Computed values

AlCu₆GaSr₂ in R-3m, rhombohedral was studied in r²SCAN, where its interband part of Im ε(ω) at a photon energy of 3 eV equals 6.1 and its interband part of Im ε(ω) at a photon energy of 5 eV equals 4.5.
La₅MgY₄ in P4/mmm, tetragonal was studied in r²SCAN, where its atomic volume equals 35.1 Å3/atom.
Ni₂PtZr in Cmcm, orthorhombic was studied in r²SCAN, where its magnitude of e²qQ/h at the Ni site equals 11.5 MHz and its maximum nickel nuclear quadrupole resonance (NQR) frequency equals 6.21 MHz.
Within r2SCAN+U, Bi₂CuMnO₆ in C2, monoclinic is found to have an effective electron mass in the c direction of 0.74 m_e and a me* along b of 0.90 m_e.